Computed values

When W diffusion along the Σ13 (431)[-111] symmetric tilt grain boundary in bcc Mo is calculated with RPBE (remark: the same calculation in r2SCAN missed its lab check), the segregation energy from its most stable site in bulk Mo (negative if bound) is 0.01 eV.